First-principles data

With r2SCAN on HSE06 geometries, we obtain for a nickel-for-silicon substitution (Ni_Si) in 4H-CSi (space group P6₃mc) (4H host, h site of the Si sublattice, +1 charge state, spin-1/2, near-Cs symmetry) a net unpaired spin on all carbon atoms combined of 0.39 electrons, a net unpaired spin on all nickel atoms combined of 0.53 electrons and a net unpaired spin on all silicon atoms combined of 0.08 electrons.